Simulation summary

DFT (r2SCAN) run on Ag2ZnSiS4 (Pc), (010) surface (remark: on (010), next to S and Zn) finished: DFT-r2SCAN reaction barrier for H₂ dissociation starting from the free molecule and clean surface = 1.263 eV, E_ads(dissociated H₂, adjacent fragments, r2SCAN) = 0.81 eV, r2SCAN saddle-point energy for H₂ dissociation = 1.26 eV
DFT (r2SCAN) run on HfZrP (Pnma), (101) surface (remark: on (101), with the saddle 0.35 eV below the gas) finished: DFT-r2SCAN reaction barrier for H₂ dissociation starting from the free molecule and clean surface = 0 eV
DFT (r2SCAN) run on MoSb₂O₁₀Te₂ (1 0 0) surface (C2/c, monoclinic) (remark: on (100), nearest to O and Te) finished: DFT-r2SCAN reaction barrier for H₂ dissociation starting from the free molecule and clean surface = 1.45 eV, r2SCAN saddle-point energy for H₂ dissociation = 1.45 eV
DFT (r2SCAN) run on SnZnCu₂Te₂Se₂ (1 0 0) surface (C2, monoclinic) (remark: on (100), next to Cu and Se) finished: DFT-r2SCAN reaction barrier for H₂ dissociation starting from the free molecule and clean surface = 1.662 eV, E_ads(dissociated H₂, adjacent fragments, r2SCAN) = 1.52 eV, r2SCAN saddle-point energy for H₂ dissociation = 1.66 eV
DFT (r2SCAN) run on InAuTe₂ (1 0 1) surface (I4̄2d, tetragonal) (remark: on the Au side of (101), next to Au) finished: DFT-r2SCAN reaction barrier for H₂ dissociation starting from the free molecule and clean surface = 0.805 eV, r2SCAN saddle-point energy for H₂ dissociation = 0.80 eV, E_ads(dissociated H₂, adjacent fragments, r2SCAN) = 0.63 eV
DFT (r2SCAN) run on AlGaSb₂ (1 1 0) surface (I4̄2d, tetragonal) (remark: on (110), next to Al and Sb) finished: DFT-r2SCAN reaction barrier for H₂ dissociation starting from the free molecule and clean surface = 0.921 eV, E_ads(dissociated H₂, adjacent fragments, r2SCAN) = -0.06 eV, r2SCAN saddle-point energy for H₂ dissociation = 0.92 eV
DFT (r2SCAN) run on Mg₇Tm (0 0 1) surface (I4/mmm, tetragonal) (remark: on the first side of (001), nearest to Mg) finished: DFT-r2SCAN reaction barrier for H₂ dissociation starting from the free molecule and clean surface = 0.634 eV, r2SCAN saddle-point energy for H₂ dissociation = 0.63 eV
DFT (r2SCAN) run on BiTl₄ (0001) surface (R3̄m, rhombohedral) (remark: on the first side of (0001), nearest to Tl) finished: DFT-r2SCAN reaction barrier for H₂ dissociation starting from the free molecule and clean surface = 1.7 eV, E_ads(dissociated H₂, adjacent fragments, r2SCAN) = 1.21 eV, r2SCAN saddle-point energy for H₂ dissociation = 1.70 eV
DFT (r2SCAN) run on hexagonal Laves phase Al₂Zr (101̄0) surface (remark: on (10−10), with the saddle 0.03 eV below the gas) finished: DFT-r2SCAN reaction barrier for H₂ dissociation starting from the free molecule and clean surface = 0 eV
DFT (r2SCAN) run on luzonite-type GaIn₃As₄ (1 0 0) surface (P4̄3m, cubic) (remark: on (100), next to As and In) finished: DFT-r2SCAN reaction barrier for H₂ dissociation starting from the free molecule and clean surface = 0.775 eV, E_ads(dissociated H₂, adjacent fragments, r2SCAN) = 0.00 eV, r2SCAN saddle-point energy for H₂ dissociation = 0.77 eV
DFT (r2SCAN) run on ZnFeMn₆N₂ (0 0 1) surface (P4/mmm, tetragonal) (remark: on the MnZn side of (001), next to Mn) finished: DFT-r2SCAN reaction barrier for H₂ dissociation starting from the free molecule and clean surface = 0.33 eV, r2SCAN saddle-point energy for H₂ dissociation = 0.33 eV
DFT (r2SCAN) run on Pb₃BaO₄ (0001) surface (P3̄m1, trigonal) (remark: on (0001), nearest to Ba and O) finished: DFT-r2SCAN reaction barrier for H₂ dissociation starting from the free molecule and clean surface = 0.927 eV
DFT (r2SCAN) run on Ni3Cu4Zn (C2/m), (31-1) surface (remark: on (31−1), with the saddle 0.46 eV below the gas) finished: DFT-r2SCAN reaction barrier for H₂ dissociation starting from the free molecule and clean surface = 0 eV
the study of a molecule's splitting in DFT (r²SCAN, on a path from the gas that only a learned potential relaxed) run on Ir₂Ca₂Si (1 1 1̄) surface (C2/c, monoclinic) (remark: on (11−1)) finished: DFT-r2SCAN reaction barrier for H₂ dissociation starting from the free molecule and clean surface = 0 eV
DFT (r2SCAN) run on Ga₂Mg₄Y (2 1 1) surface (P4₂/mnm, tetragonal) (remark: on (211), next to Ga and Y) finished: DFT-r2SCAN reaction barrier for H₂ dissociation starting from the free molecule and clean surface = 0.082 eV, dissociation barrier of adsorbed H₂ (r2SCAN) = 0.29 eV, r2SCAN saddle-point energy for H₂ dissociation = 0.08 eV
DFT (r2SCAN) run on Zr₃Mg₄ (0 0 1) surface (I4/mmm, tetragonal) (remark: on the first side of (001), nearest to Mg) finished: DFT-r2SCAN reaction barrier for H₂ dissociation starting from the free molecule and clean surface = 0.696 eV, r2SCAN saddle-point energy for H₂ dissociation = 0.70 eV